Simulation summary

According to HISS + one-dimensional multiphonon theory with HSE06 coupling, C incorporated on the O sublattice (C<sub>O</sub>) in α-Al<sub>2</sub>O<sub>3</sub> (net spin 1 μB at charge +1 and 2 μB at charge 0) (remark: one charge is never the lowest (negative U); a lower electronic state was found; the carrier changes its orbital on the way; one vibration describes it poorly; from an extrapolated curve; such values missed their lab check badly, and real capture can be far faster) has a σ<sub>n</sub>(T = 300 K) for direct multiphonon capture of an electron at a defect of charge +1 of 2.4e-14 cm².

According to DD-PBE0 on HSE06 geometries, Zn on La's site in hexagonal La2O3 (space group P-3m1) (charge +2, spin 3/2, about C3v symmetry, nucleus: O with 5 La at 2.69 to 2.77 Å and 3 O at 2.95 to 3.08 Å, with the most spin, mean of 3 alike) (remark: a lower, rearranged state exists; the ground state is unsure) has an isotropic hyperfine parameter a for ¹⁷O of -12.7 MHz, a ¹⁷O anisotropic HFCC A<sub>aniso</sub> (A∥ = A<sub>iso</sub> + 2A_aniso) of -41.5 MHz, a C<sub>Q</sub>(¹⁷O) of -15.8 MHz and a net spin within the atom's Voronoi cell of 0.877 electrons.

According to r2SCAN+rVV10//rev-vdW-DF2, CH<sub>3</sub>CH<sub>2</sub>OH* dissociation to CH<sub>3</sub>CHOH* + H* on CH<sub>2</sub>CHCH<sub>2</sub>/Ru(0001) with 2.9 CH<sub>2</sub>CHCH<sub>2</sub> species/nm² (1.02 nm² cell) (remark: the same calculation in rev-vdW-DF2 missed its lab check on clean surfaces' barriers; it binds differently on the clean surface) has a transition-state destabilisation relative to the clean surface, both energies referenced to the gas (positive = less stable) of 0.45 eV.

According to HSE06-D3(BJ)//r2SCAN+rVV10, the etch step (*Ge)GeF3 + H2O(g) → *GeH + GeF3(OH)(g) (H2O breaking the last Ge-Ge back bond; once the site has reacted with 2 F2) on F-terminated Ge(110) (one F per surface Ge atom) (1.36 nm² cell) (remark: r2SCAN+rVV10 missed its lab check on barriers; a higher saddle may lie on the way; the saddle covers only a later part of the step) has a barrier height ΔE‡ above the adsorbed pre-reaction complex of 1.00 eV, a relative TS energy (separated reactants = 0) of 0.39 eV and an effective activation energy E<sub>a</sub>,eff (largest rise from any state to any subsequent state, desorption included) of 1.00 eV.